Computed values

Compound  Symmetry  Theory  Result
MnCr₂MoO₈  Cmmm  r2SCAN+U  Bader partial charge averaged over Mn sites 2.03 e; Bader partial charge averaged over Cr sites 2.01 e; Bader partial charge averaged over Mo sites 2.72 e; Bader partial charge averaged over O sites -1.10 e
HgHI  C2  r2SCAN+rVV10  Bader partial charge averaged over Hg sites 0.28 e; Bader partial charge averaged over H sites -0.01 e; Bader partial charge averaged over I sites -0.27 e
C16H8F4I2N2S  C2/c  r2SCAN+rVV10  Bader partial charge averaged over C sites 0.24 e; Bader partial charge averaged over H sites 0.09 e; Bader partial charge averaged over N sites -1.31 e; Bader partial charge averaged over S sites 0.20 e; Bader partial charge averaged over I sites 0.30 e; Bader partial charge averaged over F sites -0.69 e
YZr₅In₆  Immm  r²SCAN  Bader partial charge averaged over Y sites 1.33 e; Bader partial charge averaged over Zr sites 0.85 e; Bader partial charge averaged over In sites -0.93 e
KNaCdO2  C2/m  r²SCAN  Bader partial charge averaged over K sites 0.81 e; Bader partial charge averaged over Na sites 0.84 e; Bader partial charge averaged over Cd sites 0.98 e; Bader partial charge averaged over O sites -1.32 e
AgInMo₂O₈  C2  r²SCAN  Bader partial charge averaged over Ag sites 0.82 e; Bader partial charge averaged over In sites 2.07 e; Bader partial charge averaged over Mo sites 2.79 e; Bader partial charge averaged over O sites -1.06 e
Ni₄Cu  Immm  r²SCAN  Bader partial charge averaged over Ni sites -0.01 e; Bader partial charge averaged over Cu sites 0.02 e
Ag₅MnBr₁₂  C2/m  r2SCAN+rVV10  Bader partial charge averaged over Ag sites 0.64 e; Bader partial charge averaged over Mn sites 1.40 e; Bader partial charge averaged over Br sites -0.38 e
Rb3NaCe3S8  R-3m  r2SCAN+rVV10  Bader partial charge averaged over Rb sites 0.82 e; Bader partial charge averaged over Na sites 0.86 e; Bader partial charge averaged over Ce sites 1.97 e; Bader partial charge averaged over S sites -1.15 e
AgBO₂  C2/m  r²SCAN  Bader partial charge averaged over Ag sites 0.65 e; Bader partial charge averaged over B sites 2.42 e; Bader partial charge averaged over O sites -1.53 e
Ba₃PdAs₂  Pnma  r2SCAN+rVV10  Bader partial charge averaged over Ba sites 1.22 e; Bader partial charge averaged over Pd sites -0.64 e; Bader partial charge averaged over As sites -1.51 e
SrPt2Be2  Fddd  r²SCAN  Bader partial charge averaged over Sr sites 1.44 e; Bader partial charge averaged over Pt sites -2.25 e; Bader partial charge averaged over Be sites 1.53 e
La3Ni3Si7  Amm2  r²SCAN  Bader partial charge averaged over La sites 1.47 e; Bader partial charge averaged over Ni sites -0.74 e; Bader partial charge averaged over Si sites -0.31 e
Na₆O(PO₄)Br  F-43m  r²SCAN  Bader partial charge averaged over Na sites 0.86 e; Bader partial charge averaged over P sites 3.84 e; Bader partial charge averaged over O sites -1.63 e; Bader partial charge averaged over Br sites -0.90 e
Ba₄AsPBr₂  P2/m  r2SCAN+rVV10  Bader partial charge averaged over Ba sites 1.37 e; Bader partial charge averaged over As sites -1.86 e; Bader partial charge averaged over P sites -1.90 e; Bader partial charge averaged over Br sites -0.85 e
UCoSi₂  Cmcm  r²SCAN  Bader partial charge averaged over U sites 1.50 e; Bader partial charge averaged over Co sites -0.95 e; Bader partial charge averaged over Si sites -0.28 e
VWIrPt  Pmmm  r²SCAN  Bader partial charge averaged over V sites 1.18 e; Bader partial charge averaged over W sites 0.80 e; Bader partial charge averaged over Ir sites -0.92 e; Bader partial charge averaged over Pt sites -1.05 e
C₉H₅ClFNO₂S  P2₁/c  r2SCAN+rVV10  Bader partial charge averaged over C sites 0.18 e; Bader partial charge averaged over H sites 0.11 e; Bader partial charge averaged over O sites -1.33 e; Bader partial charge averaged over N sites -1.29 e; Bader partial charge averaged over S sites 2.76 e; Bader partial charge averaged over Cl sites -0.26 e
Y₃Sc₄  C2/m  r²SCAN  Bader partial charge averaged over Y sites 0.42 e; Bader partial charge averaged over Sc sites -0.22 e
Mg₂Pd₉Au  P4/mmm  r²SCAN  Bader partial charge averaged over Mg sites 1.62 e; Bader partial charge averaged over Pd sites -0.34 e; Bader partial charge averaged over Au sites -0.15 e
HfCo₂Cu  P4/mmm  r²SCAN  Bader partial charge averaged over Hf sites 1.52 e; Bader partial charge averaged over Co sites -0.53 e; Bader partial charge averaged over Cu sites -0.46 e
Pd₆Sb₂P  P-62m  r²SCAN  Bader partial charge averaged over Pd sites -0.14 e; Bader partial charge averaged over Sb sites 0.44 e; Bader partial charge averaged over P sites -0.05 e
AlBO₃  Pnma  r²SCAN  Bader partial charge averaged over Al sites 2.61 e; Bader partial charge averaged over B sites 2.44 e; Bader partial charge averaged over O sites -1.68 e
RuSn6Bi2  P-62m  r2SCAN+rVV10  Bader partial charge averaged over Ru sites -0.88 e; Bader partial charge averaged over Sn sites 0.16 e; Bader partial charge averaged over Bi sites -0.03 e
Mn3AlC  Pm-3m  r²SCAN  Bader partial charge averaged over Mn sites 0.44 e; Bader partial charge averaged over Al sites 0.36 e; Bader partial charge averaged over C sites -1.68 e
Fr₂TlSbBr₆  Fm-3m  r2SCAN+rVV10  Bader partial charge averaged over Fr sites 0.89 e; Bader partial charge averaged over Tl sites 0.67 e; Bader partial charge averaged over Sb sites 1.40 e; Bader partial charge averaged over Br sites -0.64 e
tetragonal Na₂CoP₂O₇  -  r2SCAN+U  Bader partial charge averaged over Na sites 0.91 e; Bader partial charge averaged over Co sites 1.43 e; Bader partial charge averaged over P sites 3.86 e; Bader partial charge averaged over O sites -1.57 e
NiAlCrO₄  P4₁22  r2SCAN+U  Bader partial charge averaged over Ni sites 1.32 e; Bader partial charge averaged over Al sites 2.56 e; Bader partial charge averaged over Cr sites 1.88 e; Bader partial charge averaged over O sites -1.44 e
Y₃Si₄  Cmcm  r²SCAN  Bader partial charge averaged over Y sites 1.56 e; Bader partial charge averaged over Si sites -1.17 e
TlCaBiI₆  P312  r2SCAN+rVV10  Bader partial charge averaged over Tl sites 0.63 e; Bader partial charge averaged over Ca sites 1.52 e; Bader partial charge averaged over Bi sites 1.22 e; Bader partial charge averaged over I sites -0.56 e
(NH₄)₂Cu₃(PO₃F)₄  P2₁/c  r2SCAN+U+rVV10  Bader partial charge averaged over N sites -1.19 e; Bader partial charge averaged over H sites 0.51 e; Bader partial charge averaged over Cu sites 1.34 e; Bader partial charge averaged over P sites 3.88 e; Bader partial charge averaged over O sites -1.49 e; Bader partial charge averaged over F sites -0.84 e
La₃AmZr₄O₁₄  R-3m  r²SCAN  Bader partial charge averaged over La sites 2.17 e; Bader partial charge averaged over Am sites 2.11 e; Bader partial charge averaged over Zr sites 2.68 e; Bader partial charge averaged over O sites -1.38 e